* CeMg (space group P4/mmm): DFT-r2SCAN imaginary part of the dielectric constant due to interband transitions at 3 eV 10, imaginary part of the dielectric constant due to interband transitions at 5 eV 4.3
* ordered Rb0.5K1.5RuO4 (space group P-3m1): DFT-r2SCAN average Bader charge of Rb 0.87 e, average Bader charge of K 0.89 e, average Bader charge of Ru 2.08 e, average Bader charge of O -0.96 e